Calculated properties

Q: What does a test of r²SCAN+U's magnetic order (no splitting calculated) give for FeMnF6 (No. 2)?
A: The HSE06 mean altermagnetic band splitting is 0.000 eV.

Task: estimate the a study of an altermagnet's splitting in HSE06 (with r²SCAN+U's k-mesh correction) result for FeBrF2 (No. 20) (remark: from a coarse k-mesh).
Answer: HSE06 mean altermagnetic band splitting 0.049 eV